Computed values

## SrBi2O4 (No. 12)
r²SCAN results
remark: doubtful: it includes the strain energy of another functional's geometry
energy of formation: -1.9 eV per atom

## InGa4AsSb4 (No. 160)
BEEF-vdW results
energy of formation: -0.2 eV per atom

## full-Heusler ScPd2Sn
TM results
remark: doubtful: it includes the strain energy of another functional's geometry
energy of formation: -0.9 eV per atom

## Li3SbSe4 (No. 215)
r²SCAN results
energy of formation: -0.9 eV per atom

## In2Al4N3As3 (No. 156)
LDA results
remark: doubtful: it includes the strain energy of another functional's geometry
energy of formation: -0.4 eV per atom

## Na2SnGeBr6 (No. 146)
HSE06 results
energy of formation: -1.1 eV per atom

## AgBO2 (I-42d)
LDA results
energy of formation: -1.8 eV per atom

## VWSe2Te2 (No. 156)
MS-PBEl results
remark: doubtful: it includes the strain energy of another functional's geometry
energy of formation: -0.4 eV per atom

## Mn3Pb (No. 225)
r2SCAN+rVV10 results
remark: not the ground state
energy of formation: 0.3 eV per atom

## HfTiSi (No. 46)
LDA results
remark: doubtful: it includes the strain energy of another functional's geometry
energy of formation: -0.7 eV per atom

## CdZnSeTe (No. 9)
PET-OMAD-S (machine-learned potential) results
energy of formation: -0.5 eV per atom

## ZnGeS2 (No. 156)
vdW-DF3-opt1 results
energy of formation: -0.6 eV per atom

## ZrPtCuSn (No. 216)
HSE06 results
energy of formation: -0.7 eV per atom

## Sr2NiO3 (No. 71)
optPBE-vdW results
energy of formation: -2.4 eV per atom

## Ba2LaPt3Sn3 (No. 155)
r²SCAN results
energy of formation: -0.9 eV per atom

## ScAg2Zn (Fm-3m)
r²SCAN results
energy of formation: -0.2 eV per atom

## Ga3NP2 (No. 21)
r2SCAN+SOC results
remark: doubtful: it includes the strain energy of another functional's geometry
energy of formation: -0.4 eV per atom

## YSbOS2 (No. 129)
r2SCAN+D3(BJ) results
energy of formation: -2.0 eV per atom

## K2GaAlO4 (No. 82)
mBEEF results
energy of formation: -2.5 eV per atom

## Ga5P3Sb2 (I-4m2)
GGA-PBEsol results
energy of formation: -0.2 eV per atom

## Cd3HgTe4 (No. 6)
SevenNet-l3i5 (machine-learned potential) results
energy of formation: -0.4 eV per atom

## LaYSc2Au4Si4 (No. 12)
HSE06 results
energy of formation: -0.8 eV per atom

## CsTl2NbTe4 (No. 121)
LAK results
remark: doubtful: it includes the strain energy of another functional's geometry
energy of formation: -0.6 eV per atom

## Cs3K3TeS2Se3 (No. 146)
LAK results
remark: doubtful: it includes the strain energy of another functional's geometry
energy of formation: -1.1 eV per atom